First-principles data

At the PET-OMat-S (machine-learned potential) level, a neutral Si-site vacancy (site 4 of 6) in monoclinic Pt4MoVSi6 [Pm] (pure-element reservoirs, 24-atom supercell) shows a defect formation enthalpy ΔHf of 2.20 eV. According to r²SCAN, a (110)-cut slab of CV2 (around 7 angstroms thick, outermost vanadium swapped out for chromium) (remark: doubtful) has a DOS near EF (about ±0.2 eV) of 0.813 states/eV per atom, a degree of spin polarisation around EF of 9.87 % and a max. atomic spin moment ms of 2.392 μB. According to HISS, monoclinic ZnCu2Sr2 [C2/m] has a V/N of 25.9 Å3/atom. At the r²SCAN level, a (10-11)-oriented surface of trigonal La2Sr [P-3m1] (film 12.4 angstroms in thickness) shows a DOS near EF (about ±0.2 eV) of 1.594 states/eV per atom. At the MS0 level, B19 VPt [Pmma] shows a DOS near EF (about ±0.4 eV) of 0.967 states/eV per atom. According to LDA, the (001) surface of Pb5Se4Te [Immm] (10.9 Å film) has a work function of 4.66 eV. According to HISS, a (101)-oriented surface of tetragonal TaZrC2 [P4/nmm] (film 9.1 angstroms in thickness) (remark: doubtful: it includes the strain energy of another functional's geometry) has a surface energy σ of 4.00 J/m2. According to r2SCAN0, monoclinic Ga7P4Sb3 [Cm] has a calculated width of the largest electronic gap close to EF of 0.882 eV and a calculated energy separation between the highest filled and lowest empty states of 0.882 eV. According to r2SCAN+rVV10, the (11-20) surface of V3Cr4 [R3m] (10.1 Å film) (remark: doubtful: it includes the strain energy of another functional's geometry) has a surface energy σ of 3.54 J/m2. At the HSE06 level, the (001) surface of Rh2Sn [Pnma] (4.0 Å film) shows a calculated E_gap of 0.00 eV. According to r²SCAN, Hg on the Al site in tetragonal Al2Nb2Hf [P4/mbm] (substituted fraction x = 1/12) has a substitution energy of 1.82 eV. At the HSE12 level, orthorhombic CdSiSbAs [I2_12_12_1] shows a hole conductivity effective mass (directional harmonic mean) of 0.161 m_e. At the MACE-MPA-0 (machine-learned potential) level, Cl on the O site in η-Cu3Ti3O (substituted fraction x = 1/4) shows a substitution energy of 4.78 eV. At the r²SCAN level, monoclinic Al5N3As2 [C2] shows a formation energy from the elements of -0.98 eV atom⁻¹. According to r²SCAN, a neutral Si-site vacancy (next to 1 Ge and 3 Si) in triclinic Sn5Ge3Si6 [P1] (supercell size: 28 atoms) has an average outward movement of the atoms coordinating the defect site of -0.599 Å and a largest atomic shift in the host crystal of 2.268 Å. At the vdW-DF-C09 level, a (110)-cut slab of Zn4ScLa5 (around 8 angstroms thick, outermost zinc swapped out for copper) shows a work function of 2.24 eV.